Simulation summary

When Fr$_{5}$CuO$_{2}$Po (P4/mmm, #123) (+1.5% [110] uniaxial strain, lateral dimensions fixed) is calculated with DFT (PBEsol), the minimum optical phonon frequency ω$_{min}$ at the Γ point (imaginary modes negative) is 25.16 cm-1. When Mg$_{2}$STe (R3m, #160) is calculated with HSE06 hybrid DFT, the calculated minimum direct band gap is 2.381 eV. When Pt3IrSi2 (Cm) is calculated with r2SCAN+rVV10, the DOS within ~0.2 eV of E$_{F}$ is 0.178 states/eV per atom. When Al$_{2}$S$_{2}$Se (Imm2, #44) is calculated with DFT (PBEsol), the B$_{0}$ is 33 GPa. We ran DFT (PBEsol) on ZnCd$_{2}$STe$_{2}$ (I-4m2, #119) and found that its B$_{0}$ is 50 GPa. When K$_{2}$PtF$_{4}$Cl$_{2}$ (I4/mmm, #139) is calculated with DFT (PBEsol), the minimum optical phonon frequency ω$_{min}$ at the Γ point (imaginary modes negative) is -77.52 cm-1, the ε$_{∞}$ (isotropic average) is 2.770, the mean long-wavelength refractive index is 1.665 and the Δn (n$_{e}$ − n$_{o}$) is 0.192. When Fr$_{4}$Au$_{4}$SeS$_{3}$ (Imm2, #44) is calculated with DFT (PBEsol), the E$_{form}$ is -0.7 eV atom⁻¹. We ran r2SCAN meta-GGA on Al$_{2}$STe$_{2}$ (Imm2, #44) (remark: without LO-TO splitting) and found that its highest phonon wavenumber at q = 0 (without LO–TO splitting) is 475 cm-1. When Mg2Hg3Zn3S8 (P3m1) is calculated with PET-OMAD-S+D3(BJ) (machine-learned potential), the E$_{form}$ is -0.8 eV atom⁻¹. We ran HSE06 hybrid DFT on Cu$_{2}$Al$_{2}$S$_{3}$Te (C2, #5) (+2.25% biaxial strain parallel to (100)) and found that its calculated minimum direct band gap is 2.301 eV. We ran DFT (PBEsol) on Ca$_{2}$AsCl (P4/mmm, #123) and found that its elastic tensor component C$_{44}$ is 22.70 GPa, its VRH Poisson's ratio is 0.225, its polycrystalline longitudinal sound velocity is 5.157 km s⁻¹, its v$_{t}$ (polycrystal) is 3.071 km s⁻¹ and its elastic-constant Debye temperature T$_{D}$ is 347.1 K. When HfSeTe (P3m1, #156) (at 3 GPa) is calculated with BEEF-vdW, the DOS within ~0.2 eV of E$_{F}$ is 0.246 states/eV per atom.